First-principles data

MgSbF5 in P21/c, (010) surface / r²SCAN / surface energy: 0.31 J/m2